{"formula": "gallium dangling bond back-bonded to three arsenic atoms near the interface of Al2O3 with the (110) surface of In0.5Ga0.5As", "case": "1.1 Å into the In0.5Ga0.5As from interface 1, its upper (110) face against Al2O3", "xc": "HISS", "remark": "one site in one model; one charge is only metastable; the same calculation in HSE06 failed its lab check on Si and SiC", "transition level above valence band of In0.5Ga0.5As (+1/0) [eV]": 1.18}